When SiCH3/NiSi(010) (Ni/Si-terminated, axis convention b < a < c) is calculated with rev-vdW-DF2, the nearest-neighbour Si_ads–Ni_surf distance is 2.30 Å, the nearest-neighbor distance from adsorbate Si to surface Si is 2.40 Å, the internal C-H bond length of the adsorbate is 1.10 Å and the internal C-Si bond length of the adsorbate is 1.89 Å.